Simulation summary

compound & space group & system & method & remark & result \\
\hline
Y$_{4}$ZnP$_{4}$O & P$\bar{4}$3m & Cl-on-O substitution (Cl$_\text{O}$), 1 out of 4 & GGA-PBEsol & - & unit-cell parameter a 5.884 Å; mean distance between the dopant and its 4 nearest neighbours 2.506 Å; change in average atomic volume 2.047 % \\
CaAgZn & C2/m & (0 0 1) face, t$_{film}$ = 15.9 Å & GGA-PBEsol & - & calculated bandgap 0.00 eV \\
GaAl$_{2}$N$_{3}$ & Cmc2$_{1}$ & (1 0 0) face, t$_{film}$ = 14.1 Å & HSE06@PBE & - & IP 6.79 eV \\
fcc copper & - & - & GGA-PBE & - & electronic density of states near the Fermi level (within about 0.2 eV) 0.283 states/eV per atom; average v$_{F}$ 11.79 10⁵ m/s \\
monoclinic zirconia & P2$_{1}$/c & Hf-on-Zr substitution (Hf$_\text{Zr}$), 1 out of 8 & GGA-PBE & doubtful: it includes the strain energy of another functional's geometry & substitution energy 0.01 eV \\
La$_{6}$In$_{2}$CO & P4/mmm & Cl-on-O substitution (Cl$_\text{O}$), 1 out of 4 & GGA-PBE & - & substitution energy 3.01 eV \\
alpha-quartz germanium dioxide & - & (0001) face, t$_{film}$ = 13.3 Å & PBEsol+SOC & - & conduction band minimum below the vacuum level 4.88 eV \\
In$_{6}$Se$_{3}$Te$_{2}$S & Cm & atomically thin sheet, 1 ML & r2SCAN+D4 & - & formation energy per atom -0.56 eV/atom \\
TaNbN & P31m & neutral Ta vacancy, 27-atom cell & GGA-PBE & - & electronic density of states near the Fermi level (within about 0.4 eV) 0.403 states/eV per atom \\
FeSbAs & Pmn2$_{1}$ & - & GGA-PBE & doubtful: the gap is so narrow that the bands may be crossed or inverted & calculated bandgap 0.02 eV \\
ordered YTa$_{0.5}$Nb$_{0.5}$O$_{4}$ & P2 & - & GGA-PBE & - & hole effective mass m$_{h}$* harmonically averaged over directions 1.870 m_e; mixing enthalpy with respect to P2/c YNbO$_{4}$ and P2/c YTaO$_{4}$ 0.372 meV/atom \\
Si$_{5}$C & I$\bar{4}$m2 & - & r2SCAN+rVV10 & - & volume per atom 16.4 Å^3/atom \\
Al2PAs & R3m & Cd substituting for Al (next to 4 As), 1 in 16 & PET-OMat-S (machine-learned potential) & - & substitution energy 1.50 eV \\
ordered InSb$_{0.25}$As$_{0.25}$P$_{0.5}$ & P$\bar{4}$2m & - & PET-OMAD-S (machine-learned potential) & - & compression modulus 54 GPa \\
GeTiO$_{3}$ & R$\bar{3}$ & - & HSEsol & - & calculated bandgap 1.94 eV \\
C15 ZrMo2 & Fd-3m & Ni substituting for Mo, 1 in 16 & GGA-PBEsol & - & electronic density of states near the Fermi level (within about 0.4 eV) 0.768 states/eV per atom \\